Simulation summary

Sn2Pb2GeSTe4 (Imm2) by r²SCAN -> hole mass (harmonic mean over directions) 0.095 m_e
Ga4SiC4 (P6_3mc) by r²SCAN -> hole mass (harmonic mean over directions) 0.477 m_e
RbCl3 (R-3m) by GGA-PBEsol (remark: doubtful) -> hole mass (harmonic mean over directions) 2.178 m_e
Lu2NiZnO6 (C2/m) by GGA-PBEsol -> hole mass (harmonic mean over directions) 3.056 m_e
Ag2CO3 (silver(I) carbonate) (P2_1/m), ε_[100] = -0.75%, uniaxial by GGA-PBEsol (remark: doubtful) -> hole mass (harmonic mean over directions) 1.062 m_e
Al8N2AsP3Sb2 (C2) by GGA-PBEsol -> hole mass (harmonic mean over directions) 0.722 m_e, median energy of the optical transitions 3.986 eV
Pb3CdSeTe3 (Cm), +3% equibiaxial strain in (001), other strain components zero by r²SCAN (remark: doubtful) -> hole mass (harmonic mean over directions) 0.349 m_e, energy relative to the unstrained cell 18.08 meV/atom
brookite (titania), [010]–[001] shear strain: +6.75% by DFT-LDA -> hole mass (harmonic mean over directions) 1.604 m_e [observed: unstrained TiO2 (anatase, I41/amd): hole mass = 0.8 m_e]
C3H10Cl2N2O4 (P-1) by rVV10 -> hole mass (harmonic mean over directions) 3.441 m_e
Ag2YGaGeO6 (C2), under 1.5 GPa pressure by GGA-PBEsol -> hole mass (harmonic mean over directions) 1.626 m_e
MgBe2Zn3Te6 (P3m1) by PBEsol+D3(BJ) -> hole mass (harmonic mean over directions) 0.303 m_e
Cu2InAlO4 (P2/m), (100) plane strained biaxially by +0.5% by r2SCAN+D4 (remark: doubtful) -> hole mass (harmonic mean over directions) 1.190 m_e